Within RPBE on r²SCAN+rVV10 geometries, a shorted MIM capacitor with a wurtzite AlN(0001) dielectric and Pt(111) electrodes (8 cation planes thick, fcc Pt strained to fit the film, single domain, with 1/3 O added for each outermost cation at its top interface, polarized toward the top interface) (remark: not checked against measurements; an electrode reconstructed; an interface reacted; an electrode reconstructed in the reference capacitor) is found to have a change in conduction band offset at the top electrode relative to the stoichiometric interface of -1.21 eV.

An O atom (bonded to 2 Si at 1.64 to 1.67 Å with an angle of 141°; 3.4 Å from the defect's centre; 1.0 Å into the amorphous SiO2 from the Si/SiO2 interface at the channel's upper face) at a Si dangling bond (backed by three Si) (charge 0; spin moment 1 μB; 0.6 Å into the Si from the Si/SiO2 interface at the channel's upper face) in a stack of Hf0.5Zr0.5O2/SiO2 (IL)/Si(001) was studied in PBEsol ΔSCF on HSE06 geometries (remark: atoms' shifts narrowly missed their lab check; one small model of the interface), where its initial-state part of the defect-induced O 1s BE shift (same atom, with vs. without the defect) equals 0.00 eV and its final-state relaxation contribution to the O 1s BE shift vs. the same atom with no defect equals -0.07 eV.

Within DD-PBE0 on HSE06 geometries, Cl on O's site next to a vacancy of O in monoclinic ZrO2 [P21/c] (charge 0, spin 1/2, on the O site with 3 Zr at a mean 2.09 Å and the O site with 3 Zr at a mean 2.09 Å, about C1 symmetry, nucleus: Zr with 7 O at 2.06 to 2.25 Å, 3.36 Å from the atom with the most spin) (remark: not checked against measurements) is found to have an e²qQ/h (⁹¹Zr) of -27.5 MHz.

A surface Zn atom (bonded to 2 F and O, and to Cl of the adsorbate; 1.3 Å below the adsorbate-free surface's top heavy atom) beside reacted BCl3 (split into BCl2 (on O) and Cl (on Zn)) on wurtzite ZnO(10-10) face after fluorination to 11.9 F atoms per nm² (adsorbate coverage of 0.75 per nm²) was studied in PBEsol ΔSCF on r²SCAN+rVV10 geometries (remark: its lab check passed, but had no case like this; the surface is metastable, as it has a lower form; its calibration, in a metal, may not carry over; other products may be lower), where its Zn 2p3/2 binding energy (referenced to the vacuum level of the adsorbate-free surface, calibrated to one measured line) equals 1028.28 eV.

Within r²SCAN, an O atom (bonded to 3 Ga; 2.81 Å from the defect) at interstitial H (charge -1; as H on metal; nearest metals Ga at 1.5 Å, In at 2.2 Å, Ga at 2.7 Å, Ga at 3.1 Å and Ga at 3.2 Å) in amorphous In-Ga oxide (In:Ga = 1:5) (remark: not checked against measurements; a learned potential made the glass; usually not the lowest form at this charge; without the cell's charged background, about 0.2 eV higher per unit of positive charge; with the core hole its sign may differ) is found to have an initial-state contribution to the O 1s binding energy shift from the average over O atoms in the defect-free film of 0.22 eV and an initial-state oxygen 1s core-electron binding energy minus that of the same atom without the defect of -0.09 eV.

O-site C (C_{O}) in HfZrO4 [Pc] (at an O site coordinated by 1 Hf and 2 Zr (mean distance 2.11 Å), magnetic moment 1 μB in charge state +1 and 0 μB in charge state 0, metastable configuration in charge state +1) was studied in r²SCAN (remark: one charge is never the lowest (negative U)), where its generalised configuration coordinate offset ΔQ between the +1 and 0 charge states equals 2.53 amu^½ Å and its maximum ionic displacement between the +1 and 0 charge states equals 0.13 Å.

the aqueous cleavage of the Si-O bond of SiF3-OAl(OH)3⁻ (a cluster model of a silicate of Al) by water (helped by H3PO4) (microsolvated by 3 extra waters, 1 mol/L etchant, associative route) was studied in PBE0-D3(BJ)/SMD//B3LYP-D4 (remark: this method missed its lab check; the vibrations don't confirm a saddle; includes the metal's uptake of water; the metal may hold too few waters; forms with a further bridge, which can be much lower, were left out), where its relative free energy ΔG of the Si–O bond-breaking transition state TS5 at 25 °C (separated reactants taken as zero) equals 42.7 kJ/mol.

A surface Co atom (bonded to 9 Co, and to S of the adsorbate; 0.1 Å above the adsorbate-free surface's top heavy atom; one of 2 alike) beside intact adsorbed H2S on uncovered (0001) face of cobalt (adsorbate coverage of 1.19 per nm²) was studied in PBEsol ΔSCF on r²SCAN+rVV10 geometries (remark: at best metastable, as a reacted form is lower; about the mean of a spin-split line), where its ΔEB(Co 2p3/2) relative to the substrate line equals -0.14 eV.